Calculated properties

PBEsol on HSE06 geometries predicts that an Al–Ca defect pair (Al_Y–Ca_Y) in bixbyite Y2O3 (charge 0, spin 1/2, on the Y site with 6 O at a mean 2.28 Å and the Y site with 6 O at a mean 2.28 Å, about C1 symmetry, nucleus: O with 2 Y at 2.22 to 2.28 Å and 1 Ca at 2.37 Å, with the most spin) (remark: a lower, rearranged state exists) has a ¹⁷O isotropic hyperfine coupling constant of -21.8 MHz, an axial component of the ¹⁷O hyperfine tensor, (A∥ − A_iso)/2 of -87.9 MHz, a quadrupolar coupling constant χ of oxygen-17 of -10.3 MHz and a spin density integrated over the atom's Voronoi cell of 0.604 electrons.
PBEsol on HSE06 geometries gives Pd on Ge's site in rutile GeO2 in P42/mnm (charge -1, spin 1/2, about C2h symmetry, nucleus: O with 2 Ge at 1.84 to 1.87 Å and 1 Pd at 1.97 Å, 1.97 Å from the atom with the most spin, mean of 2 alike) a ¹⁷O isotropic hyperfine coupling constant of -18.4 MHz, an axial component of the ¹⁷O hyperfine tensor, (A∥ − A_iso)/2 of -2.78 MHz, a quadrupolar coupling constant χ of oxygen-17 of 8.92 MHz and a spin density integrated over the atom's Voronoi cell of 0.013 electrons.
PBEsol on HSE06 geometries gives a Ge dopant on a Hf site in HfSiO4 in I4_1/amd, #141 (charge +1, spin 1/2, about C1 symmetry, nucleus: O with 1 Si at 1.68 Å, 1 Ge at 1.93 Å and 1 Hf at 2.37 Å, 2.62 Å from the atom with the most spin) a ¹⁷O isotropic hyperfine coupling constant of -4.40 MHz, an axial component of the ¹⁷O hyperfine tensor, (A∥ − A_iso)/2 of -3.56 MHz and a spin density integrated over the atom's Voronoi cell of 0.021 electrons.
DD-PBE0 on HSE06 geometries predicts that Ag on Sn's site in rutile SnO2 in P42/mnm (charge -1, spin 1, about D2h symmetry, nucleus: O with 2 Sn at 2.02 Å and 1 Ag at 2.12 Å, 2.12 Å from the atom with the most spin, mean of 2 alike) has a ¹⁷O isotropic hyperfine coupling constant of -47.8 MHz, an axial component of the ¹⁷O hyperfine tensor, (A∥ − A_iso)/2 of -12.4 MHz, a quadrupolar coupling constant χ of oxygen-17 of 7.48 MHz and a spin density integrated over the atom's Voronoi cell of 0.147 electrons.
HSE06 hybrid DFT predicts that a N–H defect pair (N_O–H_i) in polar orthorhombic HfO2 in Pca2_1, #29 (charge -1, spin 1/2, on the O site with 3 Hf at a mean 2.10 Å, about C1 symmetry, nucleus: O with 3 Hf at 2.02 to 2.18 Å, 3.59 Å from the atom with the most spin) (remark: this charge is never the stable one; the electron may be partly the host's own) has a ¹⁷O isotropic hyperfine coupling constant of -23.1 MHz, an axial component of the ¹⁷O hyperfine tensor, (A∥ − A_iso)/2 of -4.65 MHz, a quadrupolar coupling constant χ of oxygen-17 of 1.87 MHz, an asymmetry of the EFG tensor of 0.52, a spin density integrated over the atom's Voronoi cell of 0.072 electrons and a PAW-sphere s spin population of the atom of 0.003 electrons.
DD-PBE0 on HSE06 geometries predicts that a Tc dopant on a Zr site in monoclinic ZrO2 (charge +2, spin 1/2, about C1 symmetry, nucleus: O with 1 Tc at 2.15 Å, 3 Zr at 2.18 to 2.31 Å and 2 O at 2.38 to 2.44 Å, 2.15 Å from the atom with the most spin) has a ¹⁷O isotropic hyperfine coupling constant of 2.11 MHz, an axial component of the ¹⁷O hyperfine tensor, (A∥ − A_iso)/2 of 2.94 MHz, a quadrupolar coupling constant χ of oxygen-17 of -4.06 MHz and a spin density integrated over the atom's Voronoi cell of -0.005 electrons.
DD-PBE0 on HSE06 geometries predicts that Ga on Mg's site next to a vacancy of Mg in MgO in Fm-3m (charge 0, spin 1/2, about Cs symmetry, nucleus: O with 5 Mg at 2.00 to 2.05 Å, 3.05 Å from the atom with the most spin) (remark: HSE06, which gave the structure, may spread the hole too far) has a ¹⁷O isotropic hyperfine coupling constant of -3.53 MHz, an axial component of the ¹⁷O hyperfine tensor, (A∥ − A_iso)/2 of -4.33 MHz, a quadrupolar coupling constant χ of oxygen-17 of 1.11 MHz and a spin density integrated over the atom's Voronoi cell of 0.023 electrons.
r2SCAN on HSE06 geometries predicts that a N–Cu defect pair (N_O–Cu_i) in corundum (Al2O3) (charge +1, spin 1/2, about C1 symmetry, nucleus: O with 4 Al at 1.92 to 2.09 Å and 1 Cu at 2.04 Å, 2.04 Å from the atom with the most spin, mean of 2 alike) (remark: in a test radical the isotropic part was over 25% off the all-electron value) has a ¹⁷O isotropic hyperfine coupling constant of -17.0 MHz and an axial component of the ¹⁷O hyperfine tensor, (A∥ − A_iso)/2 of -6.73 MHz.
DD-PBE0 on HSE06 geometries gives a Cr dopant on a Ti site in anatase (TiO2) (charge +2, spin 1, about Cs symmetry, nucleus: O with 1 Cr at 1.62 Å and 2 Ti at 2.18 to 2.30 Å, 1.62 Å from the atom with the most spin) (remark: a lower, rearranged state exists; the ground state is unsure) a ¹⁷O isotropic hyperfine coupling constant of 5.33 MHz, an axial component of the ¹⁷O hyperfine tensor, (A∥ − A_iso)/2 of 3.90 MHz, a quadrupolar coupling constant χ of oxygen-17 of 1.35 MHz and a spin density integrated over the atom's Voronoi cell of -0.128 electrons.
DD-PBE0 on HSE06 geometries predicts that a P–H defect pair (P_Si–H_i) in zircon (ZrSiO4) (charge -1, spin 1/2, about C1 symmetry, nucleus: O with 1 Si at 1.61 Å and 2 Zr at 2.19 to 2.23 Å, 2.23 Å from the atom with the most spin) (remark: this charge is never the stable one) has a ¹⁷O isotropic hyperfine coupling constant of 5.85 MHz, an axial component of the ¹⁷O hyperfine tensor, (A∥ − A_iso)/2 of -1.76 MHz and a spin density integrated over the atom's Voronoi cell of 0.041 electrons.
HSE06 hybrid DFT gives a Ga–vacancy defect pair (Ga_Hf–v_O) in ZrHfO4 in Pc, #7 (polar orthorhombic phase, Hf and Zr in alternate (001) planes, charge -2, spin 1/2, on the O site with 2 Hf and 1 Zr at a mean 2.11 Å, about C1 symmetry, nucleus: O with 2 Hf at 2.11 to 2.25 Å and 2 Zr at 2.16 to 2.20 Å, 2.2 Å from the atom with the most spin) a ¹⁷O isotropic hyperfine coupling constant of -8.07 MHz, an axial component of the ¹⁷O hyperfine tensor, (A∥ − A_iso)/2 of -5.32 MHz, a quadrupolar coupling constant χ of oxygen-17 of 1.14 MHz, an asymmetry of the EFG tensor of 0.80, a spin density integrated over the atom's Voronoi cell of 0.065 electrons and a PAW-sphere s spin population of the atom of 0.001 electrons.
DD-PBE0 on HSE06 geometries predicts that a N–O defect pair (N_B–O_N) in h-BN in P6_3/mmc, #194 (at the measured lattice, charge 0, spin 1/2, about Cs symmetry, nucleus: O with 2 B at 1.37 Å, part of the defect, 2.3 Å from the atom with the most spin) has a ¹⁷O isotropic hyperfine coupling constant of -24.3 MHz, an axial component of the ¹⁷O hyperfine tensor, (A∥ − A_iso)/2 of -4.35 MHz, a quadrupolar coupling constant χ of oxygen-17 of 6.03 MHz and a spin density integrated over the atom's Voronoi cell of 0.023 electrons.
PBEsol on HSE06 geometries gives a Mg–Sn defect pair (Mg_Zn–Sn_Zn) in ZnO (charge +1, spin 1/2, about Cs symmetry, nucleus: O with 1 Sn at 2.03 Å and 3 Zn at 2.04 Å, 2.03 Å from the atom with the most spin) (remark: probably depends on the cell's size) a ¹⁷O isotropic hyperfine coupling constant of -91.6 MHz, an axial component of the ¹⁷O hyperfine tensor, (A∥ − A_iso)/2 of -6.44 MHz, a quadrupolar coupling constant χ of oxygen-17 of -2.89 MHz and a spin density integrated over the atom's Voronoi cell of 0.057 electrons.
HSE06 hybrid DFT predicts that a Ge dopant on a La site in hexagonal La2O3 (charge 0, spin 1/2, about C3v symmetry, nucleus: O with 5 La at 2.39 to 2.84 Å, 3.39 Å from the atom with the most spin, mean of 3 alike) (remark: this charge is never the stable one) has a ¹⁷O isotropic hyperfine coupling constant of -4.88 MHz, an axial component of the ¹⁷O hyperfine tensor, (A∥ − A_iso)/2 of -1.13 MHz, a quadrupolar coupling constant χ of oxygen-17 of 1.51 MHz, an asymmetry of the EFG tensor of 0.07, a spin density integrated over the atom's Voronoi cell of 0.015 electrons and a PAW-sphere s spin population of the atom of 0.001 electrons.
PBEsol on HSE06 geometries predicts that a Mg–Cu defect pair (Mg_Si–Cu_i) in α-quartz SiO2 (charge +2, spin 3/2, about C1 symmetry, nucleus: O with 1 Si at 1.62 Å, 1 Mg at 1.91 Å and 1 Cu at 1.92 Å, 3.24 Å from the atom with the most spin) has a ¹⁷O isotropic hyperfine coupling constant of -14.3 MHz, an axial component of the ¹⁷O hyperfine tensor, (A∥ − A_iso)/2 of -6.98 MHz and a spin density integrated over the atom's Voronoi cell of 0.178 electrons.
r2SCAN on HSE06 geometries predicts that Mo on Ti's site in tetragonal SrTiO3 in I4/mcm (charge 0, spin 1, about C4h symmetry, nucleus: O with 1 Mo at 1.96 Å, 1 Ti at 1.97 Å and 2 Sr at 2.70 to 2.71 Å, 1.96 Å from the atom with the most spin, mean of 4 alike) (remark: some of the distortion may be the host's own; in a test radical the isotropic part was over 25% off the all-electron value) has a ¹⁷O isotropic hyperfine coupling constant of -0.20 MHz and an axial component of the ¹⁷O hyperfine tensor, (A∥ − A_iso)/2 of -2.60 MHz.